Computed values

The removal of one surface atom as TiI(g) on rearranged form of bare C54-TiSi2(001), after adsorbing 11.5 I per nm² (1.57 nm² cell) was studied in r²SCAN+rVV10 (remark: not checked against measurements; a rebuilt layer, which a real surface needn't reach; an upper bound), where its energy of removal at the most favourable site found, using surface ligands where any are needed equals 6.01 eV.

An O atom (bonded to 2 Ga and 1 Zn; 3.40 Å from the defect) at an O vacancy (charge 0; the missing O was bonded to 1 In and 2 Zn; nearest metals Zn at 1.8 Å, In at 1.8 Å, Zn at 1.8 Å, In at 3.4 Å and In at 3.4 Å) in amorphous In-Ga-Zn-O (In:Ga:Zn = 1:3:2) was studied in LAK on r²SCAN geometries (remark: such values missed their lab check; a learned potential made the glass), where its NQCC C_Q for ¹⁷O equals 4.64 MHz.

Within rev-vdW-DF2//r²SCAN+rVV10, the removal of one surface atom as PO(g) on O adsorbed on clean InP(110), coverage 8.2 nm⁻² (1.47 nm² cell) (remark: not checked against measurements; a rebuilt layer, which a real surface needn't reach; an upper bound) is found to have an energy of removal at the most favourable site found, using surface ligands where any are needed of 4.35 eV.

S on C's site next to interstitial H in C [Fd-3m] (in its lowest form at each charge) was studied in HSE06 hybrid DFT, where its relaxation volume in charge state -1 with the Fermi level at the valence band maximum equals 11.2 Å3, its relaxation volume (charge state -1, electron reservoir at the CBM) equals 10.4 Å3, its minimum dE_f/dε over defect orientations for biaxial tensile strain in the (001) plane, q = -1, E_F at the VBM equals -715 meV/%, its maximum dE_f/dε over defect orientations for biaxial tensile strain in the (001) plane, q = -1, E_F at the VBM equals -514 meV/%, its strain sensitivity of the defect formation energy under [110] uniaxial tensile stress, signed minimum over orientations (q = -1, Fermi level at VBM) equals -604 meV/% and its max ∂E_form/∂ε for [110] uniaxial stress, tension positive, maximum taken over orientations, charge state q = -1, ε_F = VBM equals -104 meV/%.

Within ωB97M-V//r²SCAN+rVV10, the reaction OH* + MeSO3H → O3SMe* + H2O (surface group's replacement) on hydroxylated TiO2 (anatase) (001), 4.7 terminal OH/nm^2 (1.28 nm² cell) (remark: not checked against measurements) is found to have an energy of adsorption before reaction, with negative values for bound states of -0.95 eV, a reaction energy after desorption of the gaseous product, relative to the separated reactants of -0.63 eV, a reaction energy to the adsorbed product state, referenced to the separated reactants, before desorption of -1.37 eV and an energy required to desorb the gaseous product of 0.74 eV.

The reaction NMe2* → MeN=CH2* + H* (ligand's decomposition on a metal; following HNMe2 → NMe2* + H) on pristine Pt(111) surface (1.07 nm² cell) was studied in rev-vdW-DF2//r²SCAN+rVV10 (remark: its electronic state is in doubt), where its activation energy equals 0.13 eV and its activation energy of the reverse reaction equals 0.64 eV.

A C atom (bonded to 3 H and N; one of 2 alike) of intact adsorbed SiMe3(NMe2) on bare Pd(111) (coverage 0.95 per nm²) was studied in r²SCAN+rVV10, where its length of the shortest carbon–hydrogen bond equals 1.09 Å, its longest C–H bond length equals 1.10 Å, its d(C–N) equals 1.48 Å and its perpendicular height above the outermost heavy atom of the adsorbate-free substrate equals 2.8 Å.

Within transition-state theory on PBEsol with r²SCAN+rVV10's prefactor, a stepped Cu(100) surface with a single Ta adatom at a close-packed step (remark: the same calculation in r2SCAN+rVV10 missed its lab check on barriers; the adatom is metastable, as it's lower once it enters or rearranges the surface; functionals disagree on its spin; the prefactor is assumed, and may be tenfold off) is found to have an exchange-mediated step-descent rate per path, 25 °C of 2.4e+08 s⁻¹, an exchange-mediated step-descent rate per path, 100 °C of 1.5e+09 s⁻¹, an exchange-mediated step-descent rate per path, 250 °C of 1.2e+10 s⁻¹ and an exchange-mediated step-descent rate per path, 400 °C of 3.8e+10 s⁻¹.

The reaction TiCl4 → TiCl3* + Cl* (dissociative adsorption) on pristine Ag(111) surface (1.15 nm² cell) was studied in rev-vdW-DF2//r²SCAN+rVV10 (remark: r2SCAN+rVV10 missed its lab check on barriers; a structure isn't fully relaxed), where its activation barrier relative to the adsorbed state equals 0.46 eV, its ΔE‡ measured from the infinitely separated reactants equals -0.02 eV, its activation energy of the reverse reaction equals 0.10 eV and its overall activation energy, largest rise from any state to a later one equals 0.46 eV.

Within r2SCAN meta-GGA, Al on Si's site near the interface of SiO2 on the polar faces of Al0.25Ga0.75N (5.7 Å into the amorphous SiO2 from interface 2, the N face, (000-1), of Al0.25Ga0.75N against SiO2, at a site bonded to 4 O) (remark: one site in one model; includes a wider rearrangement of the stack; involves a charge at which the stack's own anions bond to each other; not converged with the cell's size; the same calculation in HSE06 missed its lab check) is found to have an effective Hubbard correlation energy U of the defect at charge +1 of -0.69 eV.

A substitutional nickel impurity at the silicon site in zinc-blende SiGe (an ordered alloy, charge +1, spin 1/2, about C3v symmetry, nucleus: Ge with 4 Si at 2.40 Å, 6.04 Å from the atom with the most spin, mean of 3 alike) was studied in DD-PBE0 on HSE06 geometries (remark: sensitive to the k-mesh; the isotropic part lacks core polarization), where its ⁷³Ge Fermi contact hyperfine interaction equals -5.00 MHz and its ⁷³Ge dipolar hyperfine constant T (A∥ = a_iso + 2T) equals -1.58 MHz.

A substitutional niobium impurity at the zirconium site adjacent to a substitutional strontium impurity at the zirconium site in baddeleyite (zirconia) (charge 0, spin 1/2, about C1 symmetry, nucleus: Zr with 7 O at 1.98 to 2.49 Å, 2.1 Å from the atom with the most spin) was studied in r²SCAN on HSE06 geometries (remark: this charge is never the stable one), where its e²qQ/h (⁹¹Zr) equals -52.4 MHz and its atomic spin population (Voronoi partitioning) equals -0.013 electrons.

A substitutional zinc impurity at the tin site in rutile tin dioxide (net spin 1 μB at charge -1 and 0 μB at charge -2) was studied in r²SCAN + one-dimensional multiphonon theory with HSE06 coupling (remark: other routes probably dominate; depends on where the coupling is taken; such values missed their lab check badly, and real capture can be far faster), where its direct non-radiative multiphonon capture cross-section for electrons at 300 K, defect initially in charge state -1 equals 1.5e-22 cm².

Within r2SCAN meta-GGA, an O atom (bonded to 1 In and 3 Zn; 3.37 Å from the defect) at an O vacancy holding one H (charge -1; as H on metal; the missing O was bonded to 1 Ga and 3 Zn; nearest metals Zn at 1.5 Å, Ga at 1.7 Å, Zn at 2.0 Å, Zn at 2.3 Å and Ga at 3.5 Å) in amorphous In-Ga-Zn-O (In:Ga:Zn = 1:3:6) (remark: such values missed their lab check; a learned potential made the glass; metals trap two of the electrons, and in HSE06 such forms are almost never as stable as charge +1) is found to have a NQCC C_Q for ¹⁷O of 1.50 MHz and an asymmetry parameter of the nuclear quadrupole interaction of 0.67.

A substitutional molybdenum impurity at the titanium site in tetragonal strontium titanate (charge -1, spin 3/2, about C4h symmetry, nucleus: Ti with 6 O at 1.88 to 1.99 Å, 3.9 Å from the atom with the most spin, mean of 6 alike) was studied in HSE06 hybrid DFT (remark: hardly checked against measurements for such a metal; much of the isotropic part may be the PAW potential's error; some of the distortion may be the host's own; the orbital term is left out, and may be large), where its smallest-magnitude principal value of the ⁴⁷Ti hyperfine tensor equals 1.26 MHz, its ⁴⁷Ti principal hyperfine coupling constant (intermediate in magnitude) equals 1.95 MHz, its principal titanium-47 hyperfine parameter of greatest magnitude equals 1.97 MHz and its core spin-polarisation contribution to the ⁴⁷Ti Fermi contact term equals 1.68 MHz.

As at the coincidence interface of Cu(111) with bcc Ta(110) (substituting on the most compressed Cu site, one solute atom per 0.78 nm², matched at 14:10 surface cells, rotated by 10.2°, Ta strained by 3.1% and -2.7%) was studied in r2SCAN meta-GGA (remark: not checked against measurements; an idealized interface, with no sites tried inside the Ta), where its dopant or impurity segregation energy, bulk Cu substitutional site as zero (negative if trapped) equals 0.00 eV.

the aqueous cleavage of the Ge-Si bond of Ge(OH)2-Si on an edge of a ten-atom cage cut from silicon and capped with H, as on a (100) face, with Si elsewhere (a cluster model of SiGe) by OH⁻ (3 further explicit waters, etchant at 1 mol/L, associative path) was studied in ωB97M-V/SMD//B3LYP-D4 (remark: this method missed its lab check; the change with temperature is unreliable; ωB97M-V's barriers for Ge and SiGe are far above those from measured etch rates), where its Δ‡G at 80 °C (greatest increase from the reactants or any preceding local minimum) equals 77.6 kJ mol⁻¹ and its per-bond log10 TST rate (rate in s⁻¹) for 1 M etchant at T = 80 °C equals 1.4.

the dissociation step *Mo(PF3)6 → *Mo(PF3)5 + *PF3 on I/Mo(110) with 3.4 I atoms per nm² already on the surface (1.75 nm² cell) was studied in harmonic transition-state theory on RPBE//rev-vdW-DF2 (remark: an adsorbed state may be short-lived; the barrier may be too high, as the path starts above the reactants' lowest state; only an estimate, as no saddle converged), where its common logarithm of the rate constant of the back reaction in s⁻¹ per site, at 300 °C and unit coverages equals 10.5.

Within r2SCAN meta-GGA, interstitial Ga in NbN [P-6m2] is found to have a q_Bader(Ga) of 0.37 e, a Ga magnetic moment of 0 Bohr magnetons, an Ω_rel of 17.5 Å3, a minimum Ga-N distance of 1.87 Å and a minimum Ga-Nb distance of 2.39 Å.

Within DFT-LDA, R-type (parallel) bilayer GaSe with the stacking sequence AbbA BccB (under a vertical pressure of 2 GPa, sites lettered from the bottom, anions in capitals) (remark: not checked against measurements) is found to have an E_VBM − E_vac (top side) of -5.477 eV and a CBM vs. vacuum (top surface) of -4.050 eV.

Zr on Si's site next to interstitial Cu in α-quartz SiO2 [P3221] (in its lowest form at each charge) was studied in HSE06 hybrid DFT (remark: not checked against measurements), where its charge-state transition level (+1/+2) referenced to the VBM equals 1.46 eV, its linear pressure coefficient of ε(+2/+1) − E_VBM equals 86 meV/GPa and its pressure dependence of the (+2/+1) level depth below E_C, d(E_C − E_T)/dP equals 19 meV/GPa.

Within HSE06 hybrid DFT, a substitutional carbon impurity at the oxygen site adjacent to a substitutional niobium impurity at the hafnium site in monoclinic hafnium oxide (charge 0, spin 1/2, on the O site with 4 Hf at a mean 2.20 Å, about C1 symmetry, nucleus: O with 3 Hf at 2.12 to 2.26 Å and 1 Nb at 2.30 Å, 2.61 Å from the atom with the most spin) (remark: this charge is never the stable one) is found to have a smallest-magnitude principal value of the ¹⁷O hyperfine tensor of -11.1 MHz, a ¹⁷O A-tensor eigenvalue of intermediate magnitude of -11.3 MHz, a ¹⁷O HFC principal value A_ii (greatest in magnitude) of -25.5 MHz and a core-polarization contribution to the ¹⁷O isotropic hyperfine coupling constant of 3.54 MHz.

A substitutional carbon impurity at the oxygen site in wurtzite zinc oxide [P63mc] (net spin 2 μB at charge 0 and 1 μB at charge -1) was studied in r2SCAN meta-GGA (remark: one charge would lose its carrier to a band; this method missed its lab check), where its acceptor ionization energy (-1/0) equals 1.30 eV and its charge-state transition level (-1/0) under the CBM equals -0.04 eV.

[Pt(C2H8N2)(OH)4] dissolved in water (octahedral, singlet, ligand bound by 2 amine N; ligand, in any protonation state: ethylenediamine) was studied in ωB97M-V/SMD//B3LYP-D4 with no outer waters, where its HOMO eigenvalue equals -9.491 eV, its orbital energy of the possibly diffuse LUMO equals 0.755 eV, its continuum solvation energy equals -166.6 kJ mol⁻¹ and its net dipole moment equals 11.96 D.